Simulation summary

At the r2SCAN level, Cu3Tl2SeS (R3m) shows a bulk modulus of 32 GPa.
According to PET-MAD-S 1.6 (machine-learned potential), Sc$_2$Cu$_2$Ga (P4/mbm) has a bulk modulus of 83 GPa.
According to LDA, IrSeF (P3m1) (lattice parameters set to IrSF values) (remark: doubtful: it relaxed to a cell whose proportions differ from the given one's by over 8%) has a bulk modulus of 146 GPa.
According to PET-OMat-S (machine-learned potential), BaZnBiH (P3m1) has a bulk modulus of 35 GPa.
At the PET-OMat-S (machine-learned potential) level, NbTiSn$_2$Se$_8$ (C2/m) shows a bulk modulus of 29 GPa.
At the SevenNet-l3i5 (machine-learned potential) level, Ti$_5$Cu$_7$ (P$\bar{3}$m1) shows a bulk modulus of 146 GPa.
According to HSE06, CsSrBi (P4/nmm) (external pressure of 3 GPa) has a bulk modulus of 26 GPa.
According to PBEsol, CdMg$_5$SSe$_5$ (P3m1) has a bulk modulus of 50 GPa.
At the PBEsol level, Pd$_2$NiIn (P4/mmm) (lattice parameters set to Pd$_2$AuIn values) shows a bulk modulus of 98 GPa.
According to PET-OMAD-S (machine-learned potential), Nb$_3$TiB$_2$Sn$_2$ (P3m1) (lattice parameters set to Nb$_3$TiC$_2$Sn$_2$ values) has a bulk modulus of 167 GPa.
According to PBEsol, NbSbO$_5$ (P4/nmm) (lattice parameters set to NbVO$_5$ values) has a bulk modulus of 130 GPa.
At the SevenNet-l3i5 (machine-learned potential) level, WCo$_4$Al$_3$ (I4/mmm) shows a bulk modulus of 201 GPa.
At the vdW-DF-cx level, CaSnS$_2$ (P4/nmm) (initialized in the P21/m phase) shows a bulk modulus of 58 GPa.
At the HSE06 level, BaCa$_3$O$_4$ (Pm$\bar{3}$m) shows a bulk modulus of 100 GPa.
At the HSE06 level, CdH$_2$F$_4$ (Fddd) shows a bulk modulus of 82 GPa.
At the r2SCAN+rVV10 level, La3S4 (R-3m) shows a bulk modulus of 36 GPa. As measured, La3S4 (I-43d) has a bulk modulus of 74 GPa.